DFT-r2SCAN gives tetragonal NaBa$_{4}$Y$_{2}$B$_{8}$O$_{18}$IBr$_{2}$ (space group P4$_{2}$nm, no. 102) a minimum principal converse piezoelectric coefficient d with the field along the polar axis of -3.7 pC/N, a maximum thickness-shear electromechanical coupling coefficient k² of 5.5 %, a maximum effective transverse piezoelectric coefficient e$_{31}$,f of 0.51 C m⁻² and a maximum energy harvesting figure of merit e$_{31}$,f²/ε of 3.1 GPa.
DFT-r2SCAN gives monoclinic MgAl$_{3}$GeN$_{5}$ (space group P2$_{1}$, no. 4) a minimum principal converse piezoelectric coefficient d with the field along the polar axis of -2.4 pC/N, a maximum thickness-shear electromechanical coupling coefficient k² of 6.2 %, a maximum effective transverse piezoelectric coefficient e$_{31}$,f of 1.00 C m⁻² and a maximum energy harvesting figure of merit e$_{31}$,f²/ε of 11.5 GPa.
DFT-r2SCAN gives NaBa4Sc2B8O18ICl2 (space group P42nm) a minimum principal converse piezoelectric coefficient d with the field along the polar axis of -2.7 pC/N, a maximum thickness-shear electromechanical coupling coefficient k² of 4.4 %, a maximum effective transverse piezoelectric coefficient e$_{31}$,f of 0.38 C m⁻² and a maximum energy harvesting figure of merit e$_{31}$,f²/ε of 1.8 GPa.
DFT-PBEsol gives orthorhombic KNa$_{2}$PO$_{4}$ (space group Pna2$_{1}$, no. 33) a minimum principal converse piezoelectric coefficient d with the field along the polar axis of -6.1 pC/N, a maximum thickness-shear electromechanical coupling coefficient k² of 14.4 %, a maximum effective transverse piezoelectric coefficient e$_{31}$,f of 0.52 C m⁻² and a maximum energy harvesting figure of merit e$_{31}$,f²/ε of 3.9 GPa.
DFT-PBEsol gives tetragonal NaBa$_{4}$Be$_{2}$Zr$_{2}$B$_{6}$O$_{18}$ICl$_{2}$ (space group P4$_{2}$nm, no. 102) a minimum principal converse piezoelectric coefficient d with the field along the polar axis of -5.7 pC/N, a maximum thickness-shear electromechanical coupling coefficient k² of 11.0 %, a maximum effective transverse piezoelectric coefficient e$_{31}$,f of 0.67 C m⁻² and a maximum energy harvesting figure of merit e$_{31}$,f²/ε of 4.6 GPa.
DFT-PBEsol predicts that rhombohedral BiGaO$_{3}$ (space group R3c, no. 161) has a minimum principal converse piezoelectric coefficient d with the field along the polar axis of 3.9 pC/N, a maximum thickness-shear electromechanical coupling coefficient k² of 46.2 %, a maximum effective transverse piezoelectric coefficient e$_{31}$,f of 4.92 C m⁻² and a maximum energy harvesting figure of merit e$_{31}$,f²/ε of 40.3 GPa.
DFT-PBEsol predicts that NaNbO3 (space group R3c) has a minimum principal converse piezoelectric coefficient d with the field along the polar axis of -0.8 pC/N, a maximum thickness-shear electromechanical coupling coefficient k² of 60.4 %, a maximum effective transverse piezoelectric coefficient e$_{31}$,f of 7.72 C m⁻² and a maximum energy harvesting figure of merit e$_{31}$,f²/ε of 56.6 GPa.
DFT-r2SCAN gives monoclinic KNa$_{5}$(PO$_{4}$)$_{2}$ (space group P2$_{1}$, no. 4) a minimum principal converse piezoelectric coefficient d with the field along the polar axis of -12.3 pC/N, a maximum thickness-shear electromechanical coupling coefficient k² of 15.0 %, a maximum effective transverse piezoelectric coefficient e$_{31}$,f of 0.63 C m⁻² and a maximum energy harvesting figure of merit e$_{31}$,f²/ε of 8.4 GPa.
DFT-r2SCAN gives Ca2Nb2O7 (space group P21) a minimum principal converse piezoelectric coefficient d with the field along the polar axis of -2.8 pC/N, a maximum thickness-shear electromechanical coupling coefficient k² of 1.8 % and a maximum effective transverse piezoelectric coefficient e$_{31}$,f of 0.87 C m⁻².
DFT-r2SCAN gives orthorhombic ScAl$_{14}$N$_{15}$ (space group Cmc2$_{1}$, no. 36) a minimum principal converse piezoelectric coefficient d with the field along the polar axis of -2.9 pC/N, a maximum thickness-shear electromechanical coupling coefficient k² of 8.6 %, a maximum effective transverse piezoelectric coefficient e$_{31}$,f of 1.26 C m⁻² and a maximum energy harvesting figure of merit e$_{31}$,f²/ε of 16.2 GPa.
PBEsol+U gives rhombohedral NaBa$_{7}$Fe$_{2}$Ti$_{3}$Nb$_{3}$O$_{24}$ (space group R3m, no. 160) a minimum principal converse piezoelectric coefficient d with the field along the polar axis of 5.6 pC/N, a maximum thickness-shear electromechanical coupling coefficient k² of 24.2 %, a maximum effective transverse piezoelectric coefficient e$_{31}$,f of 4.17 C m⁻² and a maximum energy harvesting figure of merit e$_{31}$,f²/ε of 13.4 GPa.
DFT-r2SCAN predicts that orthorhombic niobium oxide phosphate (space group Pna2$_{1}$, no. 33) has a minimum principal converse piezoelectric coefficient d with the field along the polar axis of -18.8 pC/N, a maximum thickness-shear electromechanical coupling coefficient k² of 8.0 %, a maximum effective transverse piezoelectric coefficient e$_{31}$,f of 2.74 C m⁻² and a maximum energy harvesting figure of merit e$_{31}$,f²/ε of 6.8 GPa.
DFT-PBEsol gives rhombohedral aluminium oxide hydroxide (space group R3m, no. 160) a minimum principal converse piezoelectric coefficient d with the field along the polar axis of 1.4 pC/N, a maximum thickness-shear electromechanical coupling coefficient k² of 22.4 %, a maximum effective transverse piezoelectric coefficient e$_{31}$,f of 0.69 C m⁻² and a maximum energy harvesting figure of merit e$_{31}$,f²/ε of 6.0 GPa.